First-principles data

Within HSE06, an O vacancy with added H near the interface of orthorhombic Hf0.5Zr0.5O2(100) on amorphous Al2O3 (0.0 Å into the amorphous Al2O3 from interface 1) (remark: one site in one model; shallow levels aren't counted; the passivant doesn't stay bonded at the defect; its depth differs with its charge) is found to have a stable charge state with the Fermi level at the VBM of orthorhombic Hf0.5Zr0.5O2 of 3 e and a lowest-formation-energy charge state at the CBM of orthorhombic Hf0.5Zr0.5O2 of -1 e.

a missing oxygen atom with 2 added hydrogen atoms near the interface of o-Hf0.5Zr0.5O2(100) on a-SiO2 (located 5.9 Å inside the orthorhombic Hf0.5Zr0.5O2 layer from interface 1) was studied in r2SCAN (remark: one site in one model; shallow levels aren't counted; the passivant doesn't stay bonded at the defect), where its stable charge state with the Fermi level at the VBM of orthorhombic Hf0.5Zr0.5O2 equals 4 e and its lowest-formation-energy charge state at the CBM of orthorhombic Hf0.5Zr0.5O2 equals -1 e.